First-principles data

r²SCAN run on Li3RhH6 in Pnma, (101) surface, ending in H (out of LiH) over Li, Li (out of LiH) and 2 H finished: direction-averaged surface stress (tensile positive) = 0.1 N/m